DFT results

Zr2V3Co in R-3m by r²SCAN → ρ 6.91 g/cm³, cohesive energy of the solid 5.12 eV atom⁻¹, DOS at EF 0.60 per eV per atom
O3-type sodium chromite by r²SCAN → ρ 4.39 g/cm³, cohesive energy of the solid 4.85 eV atom⁻¹
Sr2GdTaO6 in I4/m by r²SCAN → ρ 7.03 g/cm³, decomposition energy (negative if stable) 21 meV/atom, cohesive energy of the solid 6.66 eV atom⁻¹
HfCu4Ga3 in P4/mmm by r²SCAN → ρ 9.50 g/cm³, cohesive energy of the solid 3.94 eV atom⁻¹, DOS at EF 0.30 per eV per atom
ZrF4 (zirconium fluoride) in P21/c, #14 by r²SCAN → ρ 4.62 g/cm³, decomposition energy (negative if stable) -1166 meV/atom, cohesive energy of the solid 5.89 eV atom⁻¹; vs observed: ZrF4 (C2/c): cohesive energy 5.85 eV per atom (heats of formation); ZrF4 (monoclinic, C2/c): density 4.54 g/cm³
simple hexagonal tin by r²SCAN → ρ 7.16 g/cm³, cohesive energy of the solid 3.13 eV atom⁻¹, DOS at EF 0.473 per eV per atom; vs observed: Sn (I41/amd): cohesive energy 301.2 kJ/mol (enthalpy of atomisation); Sn (phase not stated): density 7.3 g/cm³ (293 K, higher of two allotrope values)
cubic perovskite strontium metasilicate by r²SCAN → ρ 5.55 g/cm³, decomposition energy (negative if stable) 278 meV/atom, cohesive energy of the solid 5.99 eV atom⁻¹; vs observed: SrSiO3 (hexagonal SrSiO3): density 3.65 g/cm³ (single crystal)
cubic rubidium germanium bromide in Pm-3m, #221 by r2SCAN+rVV10 → ρ 4.07 g/cm³, decomposition energy (negative if stable) 26 meV/atom, cohesive energy of the solid 3.03 eV atom⁻¹
NbMn6Ga2Ge4 in P6/mmm by r²SCAN → ρ 7.71 g/cm³, cohesive energy of the solid 3.80 eV atom⁻¹, DOS at EF 0.45 per eV per atom
Cr4UC4 in I4/m, #87, treated as non-magnetic by r²SCAN → ρ 8.72 g/cm³, cohesive energy of the solid 5.63 eV atom⁻¹, DOS at EF 0.899 per eV per atom
Cd5Te3Se2 in R3m by r2SCAN+D3 → ρ 5.72 g/cm³
TiO2 (titania) in R-3m, #166 by r²SCAN → ρ 3.73 g/cm³, cohesive energy of the solid 6.61 eV atom⁻¹; vs observed: TiO2 (phase not stated): cohesive energy 436 kcal/mol, or 6.3 eV per atom (298 K); TiO2 (rutile, P42/mnm): density 4260 kg/m³ (298 K)
scheelite-type rubidium perrhenate by r²SCAN → ρ 4.94 g/cm³, decomposition energy (negative if stable) -182 meV/atom, cohesive energy of the solid 5.27 eV atom⁻¹; vs observed: density 4.99 g/cm³ (H0_4)
CrOCl (chromium(III) oxychloride) in Pmmn, #59 by PBE+U → ρ 3.09 g/cm³; vs observed: density 3.5 g/cm³
orthorhombic cadmium diphosphide by r2SCAN+rVV10 → ρ 4.18 g/cm³, decomposition energy (negative if stable) -28 meV/atom, cohesive energy of the solid 2.98 eV atom⁻¹; vs observed: density 4.19 g/cm³ (α, single crystal, directly measured density)
HfAsPS2 in R3m, #160 by r2SCAN+rVV10 → ρ 4.98 g/cm³, decomposition energy (negative if stable) 53 meV/atom, cohesive energy of the solid 4.92 eV atom⁻¹
NaLaMn2Si2 in P4mm by r²SCAN → ρ 4.33 g/cm³, decomposition energy (negative if stable) 137 meV/atom, cohesive energy of the solid 3.86 eV atom⁻¹, DOS at EF 0.12 per eV per atom
orthorhombic perovskite yttrium scandate by r²SCAN → ρ 4.93 g/cm³, decomposition energy (negative if stable) 15 meV/atom, cohesive energy of the solid 7.19 eV atom⁻¹; vs observed: density 4.931 g/cm³ (perovskite, from unit-cell volume)
V3ReOs4Si in R-3 by r²SCAN → ρ 15.46 g/cm³, decomposition energy (negative if stable) 30 meV/atom, cohesive energy of the solid 6.86 eV atom⁻¹, DOS at EF 0.59 per eV per atom
Al2CaSiO6 in P-1, #2 by r²SCAN → ρ 3.43 g/cm³, decomposition energy (negative if stable) 18 meV/atom, cohesive energy of the solid 6.39 eV atom⁻¹; vs observed: Al2CaSiO6 (Ca-Tschermaks, C-centered clinopyroxene, C2/c): density 3.438 g/cm³ (from unit cell)
Fe4O8H3 in P1, #1 by r2SCAN+U → ρ 3.95 g/cm³, decomposition energy (negative if stable) 84 meV/atom
PbLiF3 in Cmcm, #63 by r2SCAN+rVV10 → ρ 7.13 g/cm³, decomposition energy (negative if stable) 82 meV/atom, cohesive energy of the solid 4.23 eV atom⁻¹
ReCl4 (rhenium tetrachloride) in Cmmm, #65 by r2SCAN+rVV10 → ρ 4.77 g/cm³, decomposition energy (negative if stable) 13 meV/atom, cohesive energy of the solid 3.53 eV atom⁻¹
Ag2F5 in C2/m, #12 by r²SCAN → ρ 4.55 g/cm³, decomposition energy (negative if stable) -5 meV/atom
Ni12Fe5La2 in R-3m, #166 by r²SCAN → ρ 8.30 g/cm³, decomposition energy (negative if stable) 31 meV/atom, cohesive energy of the solid 4.73 eV atom⁻¹, DOS at EF 0.71 per eV per atom
Bi2Ru2O7 in Fd-3m by r²SCAN → ρ 8.82 g/cm³, decomposition energy (negative if stable) 8 meV/atom, cohesive energy of the solid 4.59 eV atom⁻¹, DOS at EF 0.24 per eV per atom
Cr2CClF in P3m1, #156 by r2SCAN+rVV10 → ρ 4.49 g/cm³, decomposition energy (negative if stable) 54 meV/atom, cohesive energy of the solid 4.71 eV atom⁻¹
PdCaF6 in R-3m, #166 by r2SCAN+rVV10 → ρ 4.52 g/cm³, decomposition energy (negative if stable) 32 meV/atom, cohesive energy of the solid 4.02 eV atom⁻¹; vs observed: PdCaF6 (LiSbF6 type, R-3): density 3.81 g/cm³ (X-ray)
Ge2Sb4Te5 in R-3m by PBE → ρ 6.18 g/cm³, decomposition energy (negative if stable) 14 meV/atom, cohesive energy of the solid 2.84 eV atom⁻¹, DOS at EF 0.018 per eV per atom
MgLi2Si in F-43m, #216 by r²SCAN → ρ 1.71 g/cm³, decomposition energy (negative if stable) 18 meV/atom, cohesive energy of the solid 2.65 eV atom⁻¹
BeLaO in Cmcm, #63 by vdW-DF3-opt2 → ρ 6.01 g/cm³, DOS at EF 0.363 per eV per atom
SnCs3Cl in P63/mmc, #194 by PBE → ρ 3.37 g/cm³, decomposition energy (negative if stable) 216 meV/atom, cohesive energy of the solid 2.07 eV atom⁻¹, DOS at EF 0.51 per eV per atom